DFT results

compound  symmetry  system  theory  remark  result
zinc-blende GaAs  F4̄3m  complex of Sn on the Ga site and O on the As site, charge 0, atom: As with 3 Ga at 2.43 to 2.44 Å and 1 Sn at 2.67 Å, 2.7 Å from the defect  HSE06 ΔSCF on r2SCAN geometries  such values missed their lab check; one k-point can split like atoms by about 0.3 eV  As 3d core-level shift (CLS) referenced to the ideal bulk crystal -0.17 eV
Al₂O₃ on the As-terminated (001) face of In₀.₅Ga₀.₅As  -  As atom (bonded to 3 As at 2.47 to 2.49 Å; 0.1 Å from the defect's centre; 8.4 Å into the In0.5Ga0.5As from the interface) at a Ga vacancy (charge +1; 8.4 Å into the In0.5Ga0.5As from the interface) in a stack  HSE06 ΔSCF  atoms' shifts narrowly missed their lab check; one small model of the interface; the alloy is an ordered stand-in; atoms move off their sites  change in the same atom's As 3d binding energy on introducing the defect 1.42 eV
zinc-blende AlAs  F-43m  C on As's site next to interstitial H, charge -2, atom: As with 4 Al at 2.44 to 2.74 Å, 3.8 Å from the defect  HSE06 ΔSCF on r2SCAN geometries  such values missed their lab check; one k-point can split like atoms by about 0.3 eV  As 3d core-level shift (CLS) referenced to the ideal bulk crystal -0.89 eV